[HSE06 on r2SCAN geometries] amorphous In2O3, In atom (bonded to 5 O; 3.97 Å from the defect) at interstitial H (charge -1; as a hydroxyl; nearest metals In at 2.6 Å, In at 2.7 Å, In at 2.7 Å, In at 2.8 Å and In at 2.9 Å) (remark: such values missed their lab check, which had only other elements; a learned potential made the glass; it may ionize in a larger cell; metals trap two of the electrons, and in HSE06 such forms are almost never as stable as charge +1): indium-115 quadrupolar coupling C_Q = -249 MHz
[DFT (r2SCAN)] amorphous InGaZnO4, In atom (bonded to 5 O; to 6 O without the defect; 2.48 Å from the defect) at an O vacancy holding one H (charge -1; as H on metal; the missing O was bonded to 1 In, 2 Ga and 1 Zn; nearest metals Zn at 1.8 Å, Ga at 2.2 Å, Ga at 2.4 Å, In at 2.5 Å and Ga at 2.9 Å) (remark: such values missed their lab check, which had only other elements; a learned potential made the glass; it may ionize in a larger cell; metals trap two of the electrons, and in HSE06 such forms are almost never as stable as charge +1; includes a lasting rearrangement of the glass): indium-115 quadrupolar coupling C_Q = 332 MHz, quadrupolar asymmetry parameter η_Q = 0.18
[DFT (r2SCAN)] In-Ga-Zn oxide (amorphous, 4:2:3 metal atomic ratio), In atom (bonded to 5 O at 2.05 to 2.35 Å), no defects, quench #6 (remark: such values missed their lab check, which had only other elements; a learned potential made the glass): indium-115 quadrupolar coupling C_Q = -204 MHz, quadrupolar asymmetry parameter η_Q = 0.67
[DFT (r2SCAN)] In-Ga-Zn oxide (amorphous, 1:3:2 metal atomic ratio), In atom (bonded to 6 O; to 5 O without the defect; 2.66 Å from the defect) at interstitial H (charge -1; as a hydroxyl; nearest metals Ga at 2.4 Å, In at 2.7 Å, In at 2.8 Å, Ga at 3.1 Å and Zn at 3.4 Å) (remark: such values missed their lab check, which had only other elements; a learned potential made the glass; metals trap two of the electrons, and in HSE06 such forms are almost never as stable as charge +1): indium-115 quadrupolar coupling C_Q = -121 MHz, quadrupolar asymmetry parameter η_Q = 0.71
[LAK on r2SCAN geometries] amorphous In-Ga-Zn oxide (In:Ga:Zn = 2:2:1), In atom (bonded to 6 O; to 5 O without the defect; 3.06 Å from the defect) at interstitial H (charge +1; as a hydroxyl; nearest metals Ga at 2.3 Å, Zn at 2.6 Å, Ga at 2.9 Å, In at 3.1 Å and Ga at 3.2 Å) (remark: such values missed their lab check, which had only other elements; a learned potential made the glass; includes a lasting rearrangement of the glass): indium-115 quadrupolar coupling C_Q = 304 MHz
[DFT (r2SCAN)] In-Ga-Zn oxide (amorphous, 2:1:3 metal atomic ratio), In atom (bonded to 6 O; 3.52 Å from the defect) at an O vacancy holding one H (charge -1; as H on metal; the missing O was bonded to 2 In and 1 Zn; nearest metals Zn at 1.8 Å, In at 2.1 Å, In at 2.3 Å, In at 3.3 Å and In at 3.4 Å) (remark: such values missed their lab check, which had only other elements; a learned potential made the glass; metals trap two of the electrons, and in HSE06 such forms are almost never as stable as charge +1; includes a lasting rearrangement of the glass): indium-115 quadrupolar coupling C_Q = -166 MHz, quadrupolar asymmetry parameter η_Q = 0.82
[HSE06 on r2SCAN geometries] In-Ga-Zn oxide (amorphous, 2:1:1 metal atomic ratio), In atom (with a share of the trapped electrons; neighbours O at 2.08, 2.19, 2.29, 2.49 and 2.51 Å; nearest metal Ga at 2.62 Å; 2.97 Å from the defect) at interstitial H (charge -1; as a hydroxyl; nearest metals In at 2.8 Å, In at 2.8 Å, In at 2.9 Å, In at 3.0 Å and In at 3.1 Å) (remark: such values missed their lab check, which had only other elements; a learned potential made the glass; it may ionize in a larger cell; metals trap two of the electrons, and in HSE06 such forms are almost never as stable as charge +1; includes a lasting rearrangement of the glass): indium-115 quadrupolar coupling C_Q = -408 MHz, quadrupolar asymmetry parameter η_Q = 0.22
[LAK on r2SCAN geometries] In-Ga-Zn oxide (amorphous, 3:1:2 metal atomic ratio), In atom (neighbours O at 2.07, 2.08 and 2.12 Å; H at 1.76 Å; nearest metal Ga at 3.28 Å; 1.76 Å from the defect) at an O vacancy holding two H (charge +2; as one H on metal and a hydroxyl; the missing O was bonded to 2 In and 1 Ga; nearest metals In at 2.1 Å, In at 2.4 Å, Ga at 2.4 Å, Ga at 3.2 Å and Zn at 3.5 Å) (remark: such values missed their lab check, which had only other elements; a learned potential made the glass): indium-115 quadrupolar coupling C_Q = -154 MHz, quadrupolar asymmetry parameter η_Q = 0.87
[DFT (r2SCAN)] In-Ga-Zn oxide (amorphous, 3:1:1 metal atomic ratio), In atom (bonded to 5 O; 3.81 Å from the defect) at an O vacancy holding one H (charge +1; as H on metal; the missing O was bonded to 3 In and 1 Ga; nearest metals Ga at 2.0 Å, In at 2.3 Å, In at 2.4 Å, In at 2.5 Å and In at 2.9 Å) (remark: such values missed their lab check, which had only other elements; a learned potential made the glass): indium-115 quadrupolar coupling C_Q = 168 MHz, quadrupolar asymmetry parameter η_Q = 0.45
[DFT (r2SCAN)] amorphous In-Zn oxide (In:Zn = 2:1), In atom (bonded to 5 O; to 6 O without the defect; 3.96 Å from the defect) at interstitial H (charge -1; as a hydroxyl; nearest metals Zn at 2.5 Å, Zn at 2.6 Å, In at 2.6 Å, In at 2.6 Å and In at 2.8 Å) (remark: such values missed their lab check, which had only other elements; a learned potential made the glass; it may ionize in a larger cell; metals trap two of the electrons, and in HSE06 such forms are almost never as stable as charge +1; includes a lasting rearrangement of the glass): indium-115 quadrupolar coupling C_Q = 63 MHz, quadrupolar asymmetry parameter η_Q = 0.52
[DFT (r2SCAN)] amorphous indium gallium oxide with an atomic In:Ga ratio of 1:1, In atom (with a share of the trapped electrons; neighbours O at 2.24, 2.30, 2.51 and 2.54 Å; nearest metal Ga at 3.23 Å; 3.88 Å from the defect) at interstitial H (charge -1; as a hydroxyl; nearest metals Ga at 2.4 Å, In at 2.6 Å, In at 2.7 Å, Ga at 2.8 Å and Ga at 2.9 Å) (remark: such values missed their lab check, which had only other elements; a learned potential made the glass; the structure isn't a minimum in HSE06; metals trap two of the electrons, and in HSE06 such forms are almost never as stable as charge +1; includes a lasting rearrangement of the glass; the sign means little, as η is near 1): indium-115 quadrupolar coupling C_Q = 285 MHz, quadrupolar asymmetry parameter η_Q = 0.85
[HSE06 on r2SCAN geometries] amorphous indium gallium oxide with an atomic In:Ga ratio of 3:1, In atom (bonded to 6 O; to 5 O without the defect; 2.71 Å from the defect) at interstitial H (charge +1; as a hydroxyl; nearest metals In at 2.5 Å, In at 2.7 Å, In at 2.7 Å, In at 2.9 Å and In at 3.2 Å) (remark: such values missed their lab check, which had only other elements; a learned potential made the glass): indium-115 quadrupolar coupling C_Q = 142 MHz